Computed values

r2SCAN gives a (010)-oriented GaAl$_2$P$_3$ surface (Cmc2$_1$, #36) (10.0-Å-thick slab) an electron affinity of 3.6 eV.
HSE12 predicts that I-site Br (Br$_{I}$) in a sheet of ZrS$_2$I$_2$ (1/12 substitution) has an ionization potential of 7.0 eV.
HSE06 predicts that VZrCN (R$\bar{3}$m, #166) has a density of states within about 0.4 eV of the Fermi level of 0.343 states/eV per atom.
PBEsol predicts that a (101)-oriented Sc$_2$Sb surface (P4/nmm, #129) (14.7-Å-thick slab) has a surface energy of 1.6 J/m².
r2SCAN gives Mg$_8$TaNb$_3$O$_{18}$ (P3, #143) (remark: doubtful) a hole mass (harmonic mean over directions) of 1.396 m_e.
HSE06 gives a (110)-oriented Ti$_3$Ru surface (P4/mmm, #123) (4.3-Å-thick slab) a calculated band gap of 0.0 eV.
r2SCAN+D3(BJ)-ATM predicts that a (110)-oriented Mg$_4$GaSn$_5$ surface (P4/mmm, #123) (7.1-Å-thick slab) has a density of states within about 0.2 eV of the Fermi level of 0.435 states/eV per atom.
r2SCAN+SOC gives Ga-site Zn (Zn$_{Ga}$) (site 3 of 3) in HfNi$_6$Ga$_6$ (C2/m, #12) (1/12 substitution) a density of states within about 0.4 eV of the Fermi level of 0.552 states/eV per atom.
r2SCAN gives the (1 0 0) face of potassium gold chloride KAuCl2 (C2/m) (4.1 Å film) a calculated band gap of 4.3 eV.
SCAN gives Ag$_8$Sn (I4/mmm, #139) (remark: doubtful: it includes the strain energy of another functional's geometry) a formation energy of 0.0 eV per atom.
r2SCAN predicts that Mg-site Co (Co$_{Mg}$) in wurtzite magnesium telluride (1/24 substitution) has a net spin moment of the cell of 3 μB and a largest spin moment on one atom of 2.458 μB.
HSE06 predicts that Al$_2$Ga$_3$P$_5$ (Imm2, #44) has a lattice constant a of 3.870 Å, a lattice constant b of 19.34 Å, a lattice constant c of 5.467 Å, a density of 3.393 g/cm³, a mean distance to the nearest neighbour of 2.367 Å and a mean distance from Al to its 4 nearest neighbours of 2.368 Å.
LDA gives a neutral S vacancy defect (Vac$_{S}$) (site 3 of 3) in W$_3$MoS$_6$Se$_2$ (P$\bar{6}$m2, #187) (supercell size: 36 atoms, reference: pure elements) (remark: doubtful: it includes the strain energy of another functional's geometry) a formation energy of 3.7 eV.
PBEsol gives a (010)-oriented Ag$_2$HgSiSe$_3$Te surface (Cm, #8) (16.7-Å-thick slab) a surface energy of 0.3 J/m².
PBEsol predicts that a (010)-oriented InGa$_3$N$_2$Sb$_2$ surface (Cm, #8) (5.7-Å-thick slab) has an electron affinity of 4.4 eV.
PBEsol predicts that a (010)-oriented SrPdNiGa$_5$ surface (Imm2, #44) (17.8-Å-thick slab) has a work function of 4.0 eV.
TASK gives a (110)-oriented ScCrO$_4$ surface (I4$_1$/amd, #141) (9.5-Å-thick slab) a net magnetic moment of 0.2 μB per atom.
r2SCAN predicts that Y$_2$NiGe (P2$_1$/m, #11) has a shortest distance between two atoms of 2.595 Å.
rVV10 predicts that a neutral Se vacancy defect (Vac$_{Se}$) (site 1 of 6) in TaWMoSe$_6$ (Cm, #8) (supercell size: 27 atoms, reference: pure elements) has a formation energy of 2.7 eV.
SevenNet-l3i5 (machine-learned potential) gives the (100) surface of La4HfAs5 (I4) (18.8 Å film) a surface energy of 0.8 J/m².
r2SCAN+rVV10 gives a 2D slab of ZrMoTe$_4$ (Cm, #8) (2 monolayers) a mean distance to the nearest neighbour of 2.778 Å, a height between the outermost atoms of 10.80 Å and a mean spacing of the layers of 6.956 Å.
TM predicts that a (10$\bar{1}$0)-oriented WRu$_5$ surface (P$\bar{6}$2m, #189) (16.3-Å-thick slab) (remark: doubtful: it includes the strain energy of another functional's geometry) has a surface energy of 3.9 J/m².
MACE-MPA-0 (machine-learned potential) gives CsCuO (I4/mmm, #139) an elastic constant C44 of 5.14 GPa, a Poisson's ratio (Hill average) of 0.341, a longitudinal speed of sound in a polycrystal of 2.807 km/s, a transverse speed of sound in a polycrystal of 1.379 km/s and an elastic Debye temperature of 156.5 K.
HSE06 gives a neutral C interstitial (C$_{i}$) in SrAg$_3$Ga$_2$ (P$\bar{1}$, #2) (supercell size: 24 atoms, reference: pure elements) (remark: doubtful: it includes the strain energy of another functional's geometry) a formation energy of 3.1 eV.
HISS gives Hf$_{10}$MoGe$_5$ (Pm, #6) (middle impurity pair) (remark: doubtful: it includes the strain energy of another functional's geometry) an interaction energy of the pair (negative for attraction) of 0.456 eV.
PBEsol predicts that a (001)-oriented AuHf surface (P4/nmm, #129) (6.3-Å-thick slab) has a calculated band gap of 0.0 eV.
PBEsol gives Pt$_4$AuSn (P2$_1$/m, #11) a density of states within about 0.4 eV of the Fermi level of 0.566 states/eV per atom, a shear modulus (Hill average) of 48.33 GPa, a Young's modulus (Hill average) of 135.4 GPa, a Poisson's ratio (Hill average) of 0.400, a longitudinal speed of sound in a polycrystal of 3.926 km/s and a transverse speed of sound in a polycrystal of 1.600 km/s.
r2SCAN gives Mn$_6$GeSi (Pm$\bar{3}$, #200) (remark: doubtful: the run may have ended in a false, metastable or unconverged electronic or spin state) a density of states within about 0.4 eV of the Fermi level of 0.964 states/eV per atom, a spin polarisation near the Fermi level of 42.04 % and a largest spin moment on one atom of 1.846 μB.
HSE06 gives a (110)-oriented Hf$_2$MnIr surface (P4/mmm, #123) (4.5-Å-thick slab) a work function of 4.1 eV.
HSE06 predicts that Sr-site Ba (Ba$_{Sr}$) in Sr$_2$Au$_3$Zn$_4$Sn (P$\bar{4}$m2, #115) (12.5% Ba substitution) has a density of states within about 0.4 eV of the Fermi level of 0.384 states/eV per atom.
HSE03+SOC gives the (010) surface of Cd4ZnS4Se (Imm2) (6.1 Å film) an electron affinity of 3.8 eV.
HSE06 predicts that Pd4Cd4Bi (C2/m) has a density of states within about 0.4 eV of the Fermi level of 0.297 states/eV per atom.